Computed values

Within r2SCAN molecular dynamics, the N PKA in AlN in P6₃mc (wurtzite (B4), 4-fold coordinated by Al, 192-atom box at 0 K, initial momentum tilted about 3° from [0001] and 69° from the bond vector toward a neighbor, with the Al atom 3.1 Å ahead lying 0.2 Å off the recoil axis, one simulation with 74 eV transferred to the struck atom) is found to have a potential energy over the perfect crystal's (at 2.47 fs) of 3.34 eV, a potential energy over the perfect crystal's (at 3.54 fs) of 6.04 eV, a potential energy over the perfect crystal's (at 5.37 fs) of 15.49 eV, a potential energy over the perfect crystal's (at 7.75 fs) of 51.86 eV, a potential energy over the perfect crystal's (at 11.95 fs) of 22.36 eV and a potential energy over the perfect crystal's (at 17.16 fs) of 25.03 eV.
Within PBEsol on r2SCAN geometries, the C PKA in SiC in P6₃mc (single 29.7 eV recoil event, 4H structure, one of the nonequivalent lattice sites, 4-fold coordinated by Si, 192-atom simulation cell, T = 0 K, initial velocity along [0.59 -1 0.41 -0.04] at 34° to a nearest-neighbor direction, aimed 0.4 Å wide of the C atom 3.0 Å ahead) (remark: not checked against measurements) is found to have a potential energy over the perfect crystal's (at the trajectory's highest frame) of 23.70 eV.
Within RPBE on r2SCAN geometries, a recoiling O atom in HfO2 (monoclinic baddeleyite structure, axes a < b < c, β = 99°, bonded to 4 Hf, 192-atom cell at 0 K, kicked along [0.99 -1 -0.94], 71° from pointing at a bonded neighbour, on a line that passes 0.1 Å from the O atom 3.6 Å ahead, one trajectory after a recoil of 14.3 eV) (remark: not checked against measurements; may be off, as a trajectory didn't conserve energy well) is found to have a potential energy over the perfect crystal's (at the trajectory's highest frame) of 11.00 eV.
Within r2SCAN molecular dynamics, a recoiling Ge atom in SiGe in F-43m (bonded to 4 Si, 144-atom cell at 0 K, kicked about 3° off [-1-1-1], 3° from pointing at a bonded neighbour, on a line that passes 0.1 Å from the Si atom 2.4 Å ahead, one trajectory after a recoil of 11.9 eV) is found to have a potential energy over the perfect crystal's (at 58.99 fs) of 8.14 eV, a potential energy over the perfect crystal's (at 89.66 fs) of 9.61 eV, a potential energy over the perfect crystal's (at 134.06 fs) of 9.71 eV, a potential energy over the perfect crystal's (at 198.65 fs) of 9.27 eV, a potential energy over the perfect crystal's (at 298.02 fs) of 9.68 eV and a potential energy over the perfect crystal's (at 447.07 fs) of 9.06 eV.
The Al PKA in Al₂O₃ (corundum-type, 6-fold O coordination, 190-atom cell, T = 0 K, single 56.3 eV recoil event along [1 -0.81 -0.19 -0.49], 39° from the vector to a bonded neighbor, aimed to pass 0.7 Å from the Al atom 3.1 Å ahead) was studied in RPBE on r2SCAN geometries (remark: not checked against measurements), where its potential energy over the perfect crystal's (at the trajectory's highest frame) equals 38.66 eV.
The C PKA in C in Fd3̄m (E_PKA = 27.1 eV, one run, T = 0 K, 184 atoms, CN = 4 (C), initial velocity along [-0.04 -0.73 1], 35° off the PKA→bonded neighbor vector, impact parameter b = 0.4 Å to C 2.5 Å ahead) was studied in RPBE on r2SCAN geometries (remark: not checked against measurements), where its potential energy over the perfect crystal's (at the trajectory's highest frame) equals 22.53 eV.
Within RPBE on r2SCAN geometries, a recoiling Si atom in Si in Fd-3m (bonded to 4 Si, 144-atom cell at 0 K, kicked along [-0.49 -1 -0.87], 56° from pointing at a bonded neighbour, on a line that passes 1.4 Å from the Si atom 3.6 Å ahead, one trajectory after a recoil of 18.8 eV) (remark: not checked against measurements) is found to have a potential energy over the perfect crystal's (at the trajectory's highest frame) of 13.21 eV.
Within HSE06 on r2SCAN geometries, the O PKA in SiO₂ (α-quartz type, 2-fold Si coordination, 180 atoms per supercell, 0 K, a single 20.6 eV knock-on event about 3° off [0001̄], at 45° to the vector to a bonded atom, aimed 1.2 Å wide of the Si atom 1.1 Å downrange) (remark: not checked against measurements) is found to have a potential energy over the perfect crystal's (at the trajectory's highest frame) of 17.24 eV.
Within HSE06 on r2SCAN geometries, the N PKA in Si₃N₄ (β-Si₃N₄ structure, PKA off the threefold axes with 3 Si neighbors, 182-atom supercell, 0 K, recoil direction [0.1 -0.05 -0.05 1], 38° from the direction to a bonded neighbor, impact parameter 1.1 Å with the Si atom 1.4 Å ahead, single trajectory, PKA energy 20.6 eV) (remark: not checked against measurements) is found to have a potential energy over the perfect crystal's (at the trajectory's highest frame) of 18.12 eV.
Within r²SCAN, the Ge PKA in Ge in Fd3̄m (single 32.6 eV recoil event, 4 Ge nearest neighbours, 144-atom supercell at 0 K, initial velocity ~3° from [110] and 37° from the vector to one of those neighbours, aimed to miss the Ge atom 4.0 Å ahead by 0.2 Å) (remark: not checked against measurements) is found to have a potential energy over the perfect crystal's (at the trajectory's highest frame) of 23.48 eV.
Within HSE06 on r2SCAN geometries, the Mg PKA in MgO in Fm3̄m (184-atom simulation box at 0 K, individual trajectory at recoil energy 39.1 eV, 6 bonded O neighbours, impulse along [-0.03 0.87 1] at 41° to the direction towards one of them, Mg atom 3.0 Å forward along the recoil axis and 0.2 Å off it) (remark: not checked against measurements) is found to have a potential energy over the perfect crystal's (at the trajectory's highest frame) of 23.94 eV.